DFT (PBEsol) gives monoclinic Cd₂Sn₂AsP₂Sb (space group C2, monoclinic) a bulk modulus B of 55 GPa. AM05 predicts that orthorhombic Nb₆CuAg₃ (space group Amm2, orthorhombic) (remark: doubtful: it includes the strain energy of another functional's geometry) has a ΔH_mix relative to Nb₃Cu₂ (I4/mmm) and Nb₃Ag₂ (I4/mmm) of 13.35 meV atom⁻¹. WC gives RuPt2Zn (space group I-4m2) an electronic density of states near the Fermi level (within about 0.2 eV) of 1.009 states/eV per atom and a Fermi-surface average of vF of 2.021 10⁵ m/s. DFT (PBEsol) gives GeSi3C6 (space group Cm) (at 10 GPa) a lowest zone-center optical phonon frequency (negative if imaginary) of 148.4 cm-1.